{"compound": "Y2PTe", "space_group": "R-3m", "system": "neutral P vacancy, 28-atom cell, from the pure elements", "method": "HSE06 hybrid DFT", "remark": "doubtful: it includes the strain energy of another functional's geometry", "ΔE_f [eV]": 4.5}
{"compound": "MnB2GeO6", "space_group": "R-3", "system": "neutral Mn vacancy, 40-atom cell, from the pure elements", "method": "GGA-PBEsol", "ΔE_f [eV]": 3.1}